cubic perovskite RbMgF3 (Pm-3m) by HSE -> computed band gap 9.2 eV